Simulation summary

V4ZnAlC2(11-20) surface in P-6m2 (5.8 Å film) was studied in r²SCAN+D3(BJ), where its mean density of states in a window of roughly ±0.2 eV centred on EF equals 0.742 states/eV per atom. Within LDA, a two-dimensional (2D) nanosheet of ScSe5 in Cmcm (1 layer) (remark: doubtful) is found to have a mean density of states in a window of roughly ±0.2 eV centred on EF of 0.348 states/eV per atom. TiNiSi(10-10) surface in P-62m (20.9 Å film) was studied in HISS, where its mean density of states in a window of roughly ±0.2 eV centred on EF equals 0.348 states/eV per atom. The (110) surface of TaCo2Ga in Fm-3m (4.2 Å film) was studied in r2SCAN, where its mean density of states in a window of roughly ±0.2 eV centred on EF equals 0.920 states/eV per atom, its spin polarization ratio near the Fermi energy equals 15.18 % and its maximum site-projected spin moment equals 0.745 μB. Fe3Co2Pt4Ni(110) surface in Pmm2 (8.6 Å film) was studied in r2SCAN, where its mean density of states in a window of roughly ±0.2 eV centred on EF equals 0.653 states/eV per atom, its spin polarization ratio near the Fermi energy equals -57.49 % and its maximum site-projected spin moment equals 3.468 μB. Within r2SCAN, the (110) surface of ScHfIrPd in F-43m (9.2 Å film) (remark: doubtful) is found to have a mean density of states in a window of roughly ±0.2 eV centred on EF of 0.559 states/eV per atom. LaZr8 in I4/mmm was studied in r²SCAN+SOC, where its mean density of states in a window of roughly ±0.2 eV centred on EF equals 1.392 states/eV per atom. Within LDA, orthorhombic CoSe2(010) surface in Pnnm (14.3 Å film) is found to have a mean density of states in a window of roughly ±0.2 eV centred on EF of 0.519 states/eV per atom. Within PBEsol+D3, CaAl4(100) surface in I4/mmm (8.6 Å film) (remark: doubtful) is found to have a mean density of states in a window of roughly ±0.2 eV centred on EF of 0.377 states/eV per atom. Within HSE06, a slab cut parallel to the (110) plane of Co2Pt2NiAl (about 8 Å thick, with B for the outermost Al) is found to have a mean density of states in a window of roughly ±0.2 eV centred on EF of 0.300 states/eV per atom, a spin polarization ratio near the Fermi energy of -28.40 % and a maximum site-projected spin moment of 2.491 μB. Within r2SCAN, the (100) surface of BaMgCu in P4/nmm (6.5 Å film) is found to have a mean density of states in a window of roughly ±0.2 eV centred on EF of 1.097 states/eV per atom. Zr2TiNbN4(11-20) surface in P-6m2 (4.6 Å film) was studied in PBEsol, where its mean density of states in a window of roughly ±0.2 eV centred on EF equals 0.799 states/eV per atom. Within HSE06, Y2CuAs2(11-20) surface in P63/mmc (6.1 Å film) is found to have a mean density of states in a window of roughly ±0.2 eV centred on EF of 0.373 states/eV per atom. Within r²SCAN+SOC, MgHfSb in P4/nmm is found to have a mean density of states in a window of roughly ±0.2 eV centred on EF of 0.298 states/eV per atom. Within HSE06, CaAg3In in I4mm is found to have a mean density of states in a window of roughly ±0.2 eV centred on EF of 0.353 states/eV per atom. Y5AuSe4 in I4/m was studied in HSE06, where its mean density of states in a window of roughly ±0.2 eV centred on EF equals 0.254 states/eV per atom.